DFT results

amorphous Ga-Zn oxide (Ga:Zn = 2:1), O atom (bonded to 3 Ga at 1.84 to 1.99 Å), defect-free, quenched sample 1 by HSE06 on r2SCAN geometries (remark: such values missed their lab check; a learned potential made the glass) => ¹⁷O C_Q 6.91 MHz
amorphous phase of InGaZnO4 (270 K/ps quench), O atom (bonded to 1 In and 2 Ga; 3.02 Å from the defect) at interstitial H (charge +1; as a hydroxyl; nearest metals Zn at 2.6 Å, Ga at 2.7 Å, In at 2.7 Å, Zn at 2.7 Å and Zn at 2.8 Å) by HSE06 on r2SCAN geometries (remark: such values missed their lab check; a learned potential made the glass) => ¹⁷O C_Q 4.55 MHz
amorphous oxide with a metal composition of In:Ga:Zn = 2:1:2, O atom (bonded to 3 In and 1 Zn; 3.95 Å from the defect) at an O vacancy holding two H (charge +2; as one H on metal and a hydroxyl; the missing O was bonded to 2 In and 2 Zn; nearest metals In at 2.2 Å, In at 2.6 Å, Zn at 2.7 Å, Zn at 3.0 Å and In at 3.8 Å) by r²SCAN (remark: such values missed their lab check; a learned potential made the glass; the structure isn't a minimum in HSE06) => ¹⁷O C_Q -1.42 MHz, EFG asymmetry parameter η 0.87
amorphous ternary oxide containing gallium and zinc in a mole ratio of 1 to 1, O atom (bonded to 4 Ga; to 2 Ga and 1 Zn without the defect; 2.55 Å from the defect) at interstitial H (charge -1; as H on metal; nearest metals Zn at 1.6 Å, Ga at 2.2 Å, Ga at 2.4 Å, Ga at 2.9 Å and Ga at 3.0 Å) by LAK on r2SCAN geometries (remark: such values missed their lab check; a learned potential made the glass; usually not the lowest form at this charge; the sign means little, as η is near 1) => ¹⁷O C_Q -2.11 MHz
amorphous In-Zn oxide (In:Zn = 1:3), O atom (bonded to 4 Zn; 3.83 Å from the defect) at interstitial H (charge -1; as a hydroxyl; nearest metals Zn at 2.2 Å, Zn at 2.3 Å, Zn at 2.4 Å, Zn at 2.6 Å and In at 2.8 Å) by LAK on r2SCAN geometries (remark: such values missed their lab check; a learned potential made the glass; it may ionize in a larger cell; metals trap two of the electrons, and in HSE06 such forms are almost never as stable as charge +1) => ¹⁷O C_Q 1.64 MHz
amorphous ternary oxide containing gallium and zinc in a mole ratio of 1 to 2, O atom (bonded to 2 Ga and 1 Zn; 3.49 Å from the defect) at an O vacancy (charge +2; the missing O was bonded to 1 Ga and 2 Zn; nearest metals Zn at 2.1 Å, Ga at 2.5 Å, Zn at 2.5 Å, Ga at 2.6 Å and Ga at 3.7 Å) by LAK on r2SCAN geometries (remark: such values missed their lab check; a learned potential made the glass) => ¹⁷O C_Q 4.24 MHz
amorphous oxide with a metal composition of In:Ga:Zn = 1:1:2, O atom (bonded to 2 In, 1 Ga and 1 Zn; 2.83 Å from the defect) at an O vacancy (charge 0; the missing O was bonded to 1 In, 1 Ga and 1 Zn; nearest metals Ga at 1.4 Å, In at 1.8 Å, Zn at 2.4 Å, Zn at 3.2 Å and Zn at 3.3 Å) by HSE06 on r2SCAN geometries (remark: such values missed their lab check; a learned potential made the glass) => ¹⁷O C_Q 1.39 MHz
amorphous oxide with a metal composition of In:Ga:Zn = 2:1:1, O atom (bonded to 1 In, 1 Ga and 1 Zn; 2.76 Å from the defect) at an O vacancy holding one H (charge +1; as H on metal; the missing O was bonded to 2 In, 1 Ga and 1 Zn; nearest metals In at 2.1 Å, Zn at 2.2 Å, In at 2.2 Å, Ga at 2.5 Å and Zn at 3.0 Å) by HSE06 on r2SCAN geometries (remark: such values missed their lab check; a learned potential made the glass) => ¹⁷O C_Q 6.03 MHz
amorphous In-Zn oxide (In:Zn = 1:5), O atom (bonded to 2 In and 2 Zn; 3.09 Å from the defect) at an O vacancy (charge +2; the missing O was bonded to 3 In and 2 Zn; nearest metals In at 2.5 Å, In at 2.5 Å, Zn at 2.5 Å, In at 2.6 Å and Zn at 2.7 Å) by r²SCAN (remark: such values missed their lab check; a learned potential made the glass) => ¹⁷O C_Q 2.47 MHz, EFG asymmetry parameter η 0.80
amorphous oxide with a metal composition of In:Ga:Zn = 10:1:1, O atom (bonded to 3 In; to 4 In without the defect; 3.95 Å from the defect) at interstitial H (charge +1; as a hydroxyl; nearest metals In at 2.6 Å, In at 2.6 Å, In at 3.0 Å, In at 3.1 Å and In at 3.2 Å) by r²SCAN (remark: such values missed their lab check; a learned potential made the glass; includes a lasting rearrangement of the glass) => ¹⁷O C_Q 3.04 MHz, EFG asymmetry parameter η 0.72
amorphous In-Ga-Zn oxide (In:Ga:Zn = 1:2:1), O atom (bonded to 3 In and 1 Zn at 2.05 to 2.26 Å), defect-free, quenched sample 3 by r2SCAN with semicore states (remark: such values missed their lab check; a learned potential made the glass) => ¹⁷O C_Q -2.68 MHz
amorphous In-Zn oxide (In:Zn = 5:1), O atom (bonded to 3 In and 1 Zn; 2.72 Å from the defect) at an O vacancy holding two H (charge +2; as one H on metal and a hydroxyl; the missing O was bonded to 4 In and 1 Zn; nearest metals Zn at 2.0 Å, In at 2.3 Å, In at 2.6 Å, In at 2.7 Å and In at 2.8 Å) by r²SCAN (remark: such values missed their lab check; a learned potential made the glass) => ¹⁷O C_Q 1.12 MHz, EFG asymmetry parameter η 0.16
amorphous ternary oxide containing indium and gallium in a mole ratio of 1 to 1, O atom (bonded to 1 In and 2 Ga; 1.85 Å from the defect) at interstitial H (charge +1; as a hydroxyl; nearest metals In at 2.6 Å, Ga at 2.8 Å, In at 2.8 Å, Ga at 3.0 Å and Ga at 3.0 Å) by r²SCAN (remark: such values missed their lab check; a learned potential made the glass) => ¹⁷O C_Q 3.50 MHz, EFG asymmetry parameter η 0.49
amorphous oxide with a metal composition of In:Ga:Zn = 2:2:1, O atom (bonded to 1 In, 1 Ga and 2 Zn; 3.15 Å from the defect) at interstitial H (charge +1; as a hydroxyl; nearest metals Ga at 2.3 Å, Zn at 2.5 Å, Zn at 2.9 Å, In at 3.0 Å and In at 3.1 Å) by LAK on r2SCAN geometries (remark: such values missed their lab check; a learned potential made the glass) => ¹⁷O C_Q 1.36 MHz
amorphous oxide with a metal composition of In:Ga:Zn = 1:3:6, O atom (bonded to 1 Ga and 3 Zn at 1.93 to 2.09 Å), non-defective cell, melt-quench realization 1 by r²SCAN (remark: such values missed their lab check; a learned potential made the glass; the sign means little, as η is near 1) => ¹⁷O C_Q -1.27 MHz, EFG asymmetry parameter η 0.92
amorphous ternary oxide containing indium and gallium in a mole ratio of 3 to 1, O atom (bonded to 4 In; 3.51 Å from the defect) at an O vacancy (charge +2; the missing O was bonded to 3 In; nearest metals In at 2.2 Å, In at 2.3 Å, In at 2.3 Å, In at 3.6 Å and In at 3.6 Å) by HSE06 on r2SCAN geometries (remark: such values missed their lab check; a learned potential made the glass) => ¹⁷O C_Q 1.52 MHz